* Ta3IrGa5 in No. 189: HSE density of states within about 0.2 eV of the Fermi level 0.486 states/eV per atom
* La2Zn2PSbO2 in No. 99, -1.5% axial strain in the [100] direction: r²SCAN energy relative to the unstrained cell 2.060 meV/atom, uniaxial stress, positive in tension -2.240 GPa